Simulation summary

Task: estimate the ωB97M-V/SMD//B3LYP-D4 result for neutral aqueous hydrolysis of SiF3–N(CH3)SiH3 (a cluster mimicking SiCN) at the Si–N bond (3 additional explicit water molecules, pure water, associative mechanism) (remark: this method missed its lab check).
Answer: electronic energy of the reactant complex relative to the separated reactants -21.8 kJ/mol, electronic energy of the first transition state relative to the separated reactants (Si-O forms) -14.8 kJ/mol, electronic energy of the first intermediate relative to the separated reactants (adduct) -37.2 kJ/mol, electronic energy of the second transition state relative to the separated reactants (H transfer) -10.3 kJ/mol, electronic energy of the second intermediate relative to the separated reactants (adduct) -82.4 kJ/mol and electronic energy of the product complex relative to the separated reactants -123.4 kJ/mol

Task: estimate the ωB97M-V/SMD//B3LYP-D4 result for the aqueous hydrolysis of the silicon model compound SiF3-Si(OH)3 at the Si-Si bond (3 additional explicit water molecules, pure water, associative mechanism) (remark: this method missed its lab check).
Answer: electronic energy of the reactant complex relative to the separated reactants -45.0 kJ/mol, electronic energy of the first transition state relative to the separated reactants (Si-O forms and 2 H transfers) -6.8 kJ/mol, electronic energy of the intermediate relative to the separated reactants (adduct) -55.4 kJ/mol, electronic energy of the second transition state relative to the separated reactants (Si-Si breaks and H transfer) 33.4 kJ/mol and electronic energy of the product complex relative to the separated reactants -182.8 kJ/mol

Q: What does ωB97M-V/SMD//B3LYP-D4 give for the aqueous cleavage of the Si-C bond of Si(CH3)(OH)2-CH3 (a cluster model of a low-k organosilicate) by OH⁻ (3 further explicit waters, etchant at 1 mol/L, associative path) (remark: this method missed its lab check)?
A: The electronic energy of the reactant complex relative to the separated reactants is -61.0 kJ/mol, the electronic energy of the first transition state relative to the separated reactants (Si-O forms) is -7.0 kJ/mol, the electronic energy of the intermediate relative to the separated reactants (adduct) is -26.8 kJ/mol, the electronic energy of the second transition state relative to the separated reactants (Si-C breaks and H transfer) is 65.5 kJ/mol and the electronic energy of the product complex relative to the separated reactants is -154.9 kJ/mol.

Q: What does ωB97M-V/SMD//B3LYP-D4 give for the Si–N bond-breaking reaction between H2PO4⁻ and a cluster mimicking silicon nitride (Si(NH2)F2-NHSiH3) under aqueous conditions (associative attack at 1 molar etchant, with 3 more water molecules included explicitly) (remark: this method missed its lab check)?
A: The electronic energy of the reactant complex relative to the separated reactants is -40.4 kJ/mol, the electronic energy of the first transition state relative to the separated reactants (Si-O forms and H transfer) is -23.7 kJ/mol, the electronic energy of the first intermediate relative to the separated reactants (adduct) is -108.5 kJ/mol, the electronic energy of the second transition state relative to the separated reactants (Si-O forms) is -75.1 kJ/mol, the electronic energy of the second intermediate relative to the separated reactants (adduct) is -94.0 kJ/mol and the electronic energy of the third transition state relative to the separated reactants (H transfer) is -80.2 kJ/mol.

Task: estimate the ωB97M-V/SMD//B3LYP-D4 result for the Ge–H bond of GeH(SiH3)2–H, a SiGe cluster model, cleaved by OH⁻ with N(CH3)4⁺ in water (direct mechanism with no adduct intermediate, 3 additional explicit waters, preformed etchant complex at 1 mol/L) (remark: this method missed its lab check).
Answer: electronic energy of the reactant complex relative to the separated reactants -29.6 kJ/mol, electronic energy of the intermediate relative to the separated reactants (with the bond broken and a new group on the center) 55.2 kJ/mol, electronic energy of the second transition state relative to the separated reactants (H transfer) 72.8 kJ/mol and electronic energy of the product complex relative to the separated reactants -10.7 kJ/mol

Task: estimate the ωB97M-V/SMD//B3LYP-D4 result for the Si-C bond-breaking step in the aqueous etch of Si(OH)F2-CH3 (low-k organosilicate glass cluster model) by two HF (explicit solvation by 3 extra waters, 1 molar etchant in preassociated form, associative channel) (remark: this method missed its lab check).
Answer: electronic energy of the reactant complex relative to the separated reactants -23.2 kJ/mol, electronic energy of the intermediate relative to the separated reactants (adduct) -30.4 kJ/mol, electronic energy of the second transition state relative to the separated reactants (Si-C breaks and 3 H transfers) 68.5 kJ/mol and electronic energy of the product complex relative to the separated reactants -150.1 kJ/mol

Task: estimate the ωB97M-V/SMD//B3LYP-D4 result for the aqueous cleavage of the Ge-O bond of Ge(GeH3)(OH)2-OGeH3 (a cluster model of germanium's native oxide) by water (3 additional explicit water molecules, pure water, associative mechanism) (remark: this method missed its lab check).
Answer: electronic energy of the reactant complex relative to the separated reactants -43.2 kJ/mol, electronic energy of the first transition state relative to the separated reactants (Ge-O forms and 2 H transfers) 35.7 kJ/mol, electronic energy of the intermediate relative to the separated reactants (adduct) -12.9 kJ/mol, electronic energy of the second transition state relative to the separated reactants (Ge-O breaks) -11.7 kJ/mol and electronic energy of the product complex relative to the separated reactants -31.7 kJ/mol

Q: What does ωB97M-V/SMD//B3LYP-D4 give for aqueous-phase oxidation of the Si-Si bond of SiH(OSiH3)(SiH3)-SiH3 (Si native-oxide cluster model) by H2O2 + HCl (+3 explicit H2O, [preassociated etchant] = 1 M, one-step oxidation) (remark: this method missed its lab check)?
A: The electronic energy of the reactant complex relative to the separated reactants is -26.9 kJ/mol, the electronic energy of the transition state relative to the separated reactants (2 Si-O bonds form, Si-Si breaks, O-O breaks and 2 H transfers) is 62.7 kJ/mol and the electronic energy of the product complex relative to the separated reactants is -564.6 kJ/mol.

Task: estimate the ωB97M-V/SMD//B3LYP-D4 result for germanium Ge-Ge bond oxidation (aqueous, oxidizer H2SO5, cluster model Ge(GeH3)2(OH)-GeH3) (+3 explicit H2O, [preassociated etchant] = 1 M, one-step oxidation) (remark: this method missed its lab check).
Answer: electronic energy of the reactant complex relative to the separated reactants -58.7 kJ/mol and electronic energy of the product complex relative to the separated reactants -436.2 kJ/mol

Task: estimate the ωB97M-V/SMD//B3LYP-D4 result for the reaction SiF3-OTi(OH)3 + H3PO4 (aqueous Si–O cleavage, Ti silicate cluster model) (associative attack at 1 molar etchant, with 3 more water molecules included explicitly) (remark: this method missed its lab check; includes the metal's uptake of water; the metal may hold too few waters; forms with a further bridge, which can be much lower, were left out).
Answer: electronic energy of the reactant complex relative to the separated reactants -96.4 kJ/mol, electronic energy of the first transition state relative to the separated reactants (Si-O forms) -76.8 kJ/mol, electronic energy of the first intermediate relative to the separated reactants (adduct) -103.4 kJ/mol, electronic energy of the second transition state relative to the separated reactants (2 H transfers) -64.8 kJ/mol, electronic energy of the second intermediate relative to the separated reactants (adduct) -89.3 kJ/mol and electronic energy of the product complex relative to the separated reactants -81.4 kJ/mol

Q: What does ωB97M-V/SMD//B3LYP-D4 give for the aqueous cleavage of the Si-O bond of Si(CH3)2(OH)-OSi(OH)3 (a cluster model of a low-k organosilicate) by HO2⁻ (keeping its O-O bond) (3 further explicit waters, etchant at 1 mol/L, associative path) (remark: this method missed its lab check)?
A: The electronic energy of the reactant complex relative to the separated reactants is -94.8 kJ/mol, the electronic energy of the first transition state relative to the separated reactants (Si-O forms and H transfer) is -32.5 kJ/mol, the electronic energy of the intermediate relative to the separated reactants (adduct) is -55.1 kJ/mol, the electronic energy of the second transition state relative to the separated reactants (Si-O breaks) is -24.4 kJ/mol and the electronic energy of the product complex relative to the separated reactants is -65.1 kJ/mol.

Q: What does ωB97M-V/SMD//B3LYP-D4 give for the aqueous cleavage of the P-O bond of PO(OH)2-OPO(OH)2 (a cluster model of phosphosilicate glass) by H3PO4 (3 further explicit waters, etchant at 1 mol/L, associative path) (remark: this method missed its lab check)?
A: The electronic energy of the reactant complex relative to the separated reactants is -83.0 kJ/mol, the electronic energy of the first transition state relative to the separated reactants (P-O forms and H transfer) is 5.7 kJ/mol, the electronic energy of the intermediate relative to the separated reactants (adduct) is -15.5 kJ/mol, the electronic energy of the second transition state relative to the separated reactants (P-O breaks and H transfer) is -6.6 kJ/mol and the electronic energy of the product complex relative to the separated reactants is -89.8 kJ/mol.